Crystal & Symmetry & Functional & Strain at the best simple match to Ni(111) that keeps its symmetry [%] \\
\hline
intermetallic Zr$_2$Mn$_3$Ni & R$\bar{3}$m & r2SCAN & 5.8 \\
intermetallic Hf$_2$Mn$_3$Ni & R$\bar{3}$m & r2SCAN & 4.8 \\
cobalt(II) telluride & P6$_3$/mmc & r2SCAN & 5.9 \\